Task: estimate the HSE06 hybrid DFT result for the point defect C_{O} in low quartz (silica) (charge +1, spin 1/2, about C1 symmetry, nucleus: Si with 3 O at 1.58 to 1.86 Å and 1 C at 1.84 Å, part of the defect, 1.84 Å from the atom with the most spin) (remark: this charge is never the stable one; the isotropic part lacks core polarization).
Answer: smallest-magnitude principal value of the ²⁹Si hyperfine tensor 50.7 MHz, ²⁹Si principal hyperfine coupling constant (intermediate in magnitude) 57.3 MHz and ²⁹Si principal hyperfine coupling constant of largest magnitude 62.1 MHz

Task: estimate the PBEsol on HSE06 geometries result for the point defect Ni_{Ga} in GaN (gallium nitride) (charge 0, spin 3/2, about C3v symmetry).
Answer: total net spin on gallium atoms 0.10 electrons, total net spin on nitrogen atoms 1.19 electrons and total net spin on nickel atoms 1.70 electrons

Task: estimate the r2SCAN meta-GGA result for an O vacancy with added NH near the interface of amorphous Al2O3 on bixbyite In2O3(001) (0.1 Å into the amorphous Al2O3 from interface 1) (remark: one site in one model; a nearby site is lower; a lower state of another sort isn't counted; a lower structure may be missing; not checked against measurements).
Answer: passivation reaction energy (negative if exothermic) exchanging atoms with N2 molecules and H2 molecules (Fermi level at mid-gap of bixbyite In2O3) 1.46 eV and passivation reaction energy (negative if exothermic) from NH3, releasing H2 (Fermi level at mid-gap of bixbyite In2O3) 2.45 eV

Task: estimate the r2SCAN-D4//PBE0-D3(BJ) result for the gas-phase reaction CF4 → CF3 + F.
Answer: ΔH_rxn at 298 K 525.0 kJ/mol